First-principles data

Task: estimate the LAK on r2SCAN geometries result for an O atom (bonded to 2 In and 1 Ga; 1.64 Å from the defect) at interstitial H (charge -1; as a hydroxyl; nearest metals Ga at 2.5 Å, In at 2.6 Å, In at 2.9 Å, Ga at 2.9 Å and In at 3.0 Å) in a-InGaZnO₄ at a low density of 5.24 g/cm³ (remark: such values missed their lab check; a learned potential made the glass; metals trap two of the electrons, and in HSE06 such forms are almost never as stable as charge +1; includes a lasting rearrangement of the glass; the sign means little, as η is near 1).
Answer: ¹⁷O QCC (C_Q) 2.55 MHz